First-principles data

tetragonal Zn2SeS in P-4m2, P atom occupying a Se lattice site, +2% biaxial strain in the (001) plane, 1/8 doping by PBEsol → lattice constant a 3.966 Å, lattice constant c 5.330 Å, mean distance from the doped site to its 4 nearest neighbours 2.298 Å, change in volume per atom -0.722 %
rhombohedral Mn3Fe4 in R-3m, Co atom occupying a Fe lattice site (next to 1 Fe and 7 Mn), doped with 6.25% cobalt by PBEsol → lattice constant a 3.930 Å, lattice constant c 16.79 Å, mean distance from the doped site to its 8 nearest neighbours 2.414 Å, change in volume per atom 0.111 %
trigonal YScInN3 in P3m1, Ga atom occupying an In lattice site, substitution level 1/4 by r2SCAN → lattice constant a 3.320 Å, lattice constant c 7.954 Å, mean distance from the doped site to its 6 nearest neighbours 2.269 Å, change in volume per atom -1.971 %
orthorhombic PtPd3Si4 in Cmc21 by r2SCAN → lattice constant a 7.005 Å, lattice constant b 12.14 Å, lattice constant c 5.592 Å, density 8.755 g/cm³, mean distance to the nearest neighbour 2.434 Å, mean distance from Si to its 8 nearest neighbours 2.587 Å